DFT results

## LaPdGaAl2 (100) (Imm2, #44), 8.6 Å film
HSE12s+SOC results
remark: doubtful: it includes the strain energy of another functional's geometry
E_surf: 1.28 J m⁻²

## SnSi3C2Ge2 (Fmm2), (110) surface, 4.9 Å film
MACE-MPA-0 (machine-learned potential) results
E_surf: 0.69 J m⁻²

## RhNi2Te6 (10-10) (P-31m, #162), 5.8 Å film
PBEsol results
E_surf: 0.77 J m⁻²

## W6Ag (10-10) (R-3, #148), 10.3 Å film
PBEsol results
E_surf: 2.90 J m⁻²

## ordered CdSe0.6Te0.4 (010) (R3m, #160), 4.4 Å film
PET-MAD-S 1.6 (machine-learned potential) results
E_surf: 0.26 J m⁻²

## SrTiO3 (R-3), (10-11) surface, 17.8 Å film
rigid-ion Morse (force field) results
E_surf: 1.03 J m⁻²

## Ca2PdIn (P4/mmm), (110) surface, 9.9 Å film
r2SCAN+SOC results
E_surf: 0.69 J m⁻²

## BaPdIn (010) (C2/m, #12), 7.1 Å film
PBEsol results
E_surf: 0.82 J m⁻²

## ZrTi4Mn (010) (C2/m, #12), 8.9 Å film
r2SCAN results
E_surf: 1.99 J m⁻²

## Ti2Co2NiSi4 (11-20) (P-3m1, #164), 3.8 Å film
r2SCAN results
E_surf: 1.86 J m⁻²

## CuZn3Ga (010) (Cmcm, #63), 11.5 Å film
PBEsol results
E_surf: 1.11 J m⁻²

## BaAuIn2Ge (100) (I4mm, #107), 7.0 Å film
HSE06 results
remark: doubtful: it includes the strain energy of another functional's geometry
E_surf: 0.64 J m⁻²

## Ca6ZnAl (100) (I4/mmm, #139), 7.9 Å film
PBEsol results
E_surf: 0.62 J m⁻²

## Au7Cu2 (10-10) (P-62m, #189), 20.0 Å film
EAM (force field) results
E_surf: 1.34 J m⁻²

## HfNiP (010) (Pnma, #62), 5.5 Å film
TM results
remark: doubtful: it includes the strain energy of another functional's geometry
E_surf: 2.53 J m⁻²

## tetragonal FeSi2 (110), 5.7 Å film
r2SCAN results
E_surf: 2.02 J m⁻²

## Sr4RhAg (010) (C2/c, #15), 14.4 Å film
HSE06 results
remark: doubtful: it includes the strain energy of another functional's geometry
E_surf: 0.37 J m⁻²

## MnFe (10-10) (P-3m1, #164), 6.3 Å film
PBEsol results
remark: doubtful
E_surf: 3.42 J m⁻²

## HfTiMoCo (110) (F-43m, #216), 8.8 Å film
HSE06 results
remark: doubtful: it includes the strain energy of another functional's geometry
E_surf: 2.55 J m⁻²

## InGa3Al2P6 (C2), (100) surface, 17.6 Å film
BEEF-vdW results
remark: doubtful: it includes the strain energy of another functional's geometry
E_surf: 0.89 J m⁻²

## BaIn2Ga (010) (Amm2, #38), 10.1 Å film
PET-OMAD-S (machine-learned potential) results
E_surf: 0.42 J m⁻²

## PtAuAgZn (P4mm), (110) surface, 4.1 Å film
PET-MAD-S 1.6 (machine-learned potential) results
E_surf: 1.29 J m⁻²

## Ti4Ag3 (110) (I4/mmm, #139), 10.2 Å film
PET-OMat-S (machine-learned potential) results
E_surf: 1.58 J m⁻²

## SrInAlGe2 (11-20) (P3m1, #156), 8.7 Å film
HSE06 results
remark: doubtful: it includes the strain energy of another functional's geometry
E_surf: 0.66 J m⁻²